Computed values

Formula	Case	Functional	Remark	Quadrupole coupling C_Q of ¹⁷O [MHz]
a-InGaZnO4 at a low density of 5.53 g/cm³	O atom (bonded to 2 In and 1 Zn; to 3 In without the defect; 2.53 Å from the defect) at interstitial H (charge +1; as a hydroxyl; nearest metals Zn at 2.5 Å, In at 2.6 Å, In at 2.6 Å, In at 2.7 Å and Ga at 2.9 Å)	HSE06 on r2SCAN geometries	such values missed their lab check; a learned potential made the glass	4.10